Task: estimate the r²SCAN result for α-NaVO3 (C2/c).
Answer: electron band mass 15.00 m_e

Task: estimate the r2SCAN+rVV10 result for monoclinic Cl4 F2 K2 Ta1 (C2/m).
Answer: electron band mass 12.00 m_e

Q: What does r2SCAN+rVV10 give for NH4CsI2 (I41/amd)?
A: The electron band mass is 0.36 m_e.

Task: estimate the r²SCAN result for tetragonal Co1 Ga2 S4 (I-42m).
Answer: electron band mass 3.00 m_e

Q: What does r²SCAN give for monoclinic Ca4 F2 O3 (C2/m)?
A: The electron band mass is 0.58 m_e.

Task: estimate the r2SCAN+rVV10 result for trigonal Cl6 Hf1 Li1 Tl1 (P-31c).
Answer: electron band mass 1.50 m_e

Q: What does r2SCAN+U give for rhombohedral In3 O6 V1 (R-3)?
A: The electron band mass is 0.29 m_e.

Task: estimate the r²SCAN result for trigonal Ho1 K2 O8 Rb1 V2 (P-3m1).
Answer: electron band mass 1.70 m_e

Task: estimate the r2SCAN+rVV10 result for 6R-PbI2 (R-3m).
Answer: electron band mass 0.40 m_e

Task: estimate the r2SCAN+rVV10 result for triclinic Cs1 S3 (P-1).
Answer: electron band mass 1.80 m_e

Task: estimate the r2SCAN+U result for triclinic O8 P2 Tl1 W1 (P-1).
Answer: electron band mass 3.00 m_e

Task: estimate the r²SCAN result for RbGeIO6 (P312).
Answer: electron band mass 0.67 m_e

Q: What does r²SCAN give for monoclinic Cs3 Mg2 Pb2 Rb1 (Pm)?
A: The electron band mass is 0.16 m_e.

Task: estimate the r²SCAN result for Cs2RbScF6 (I4/m).
Answer: electron band mass 0.48 m_e

Q: What does r²SCAN give for monoclinic Ca5 Mn1 P4 (Cm)?
A: The electron band mass is 0.61 m_e.

Q: What does r²SCAN give for orthorhombic Li1 O4 Pt1 Rh1 (Imma)?
A: The electron band mass is 0.91 m_e.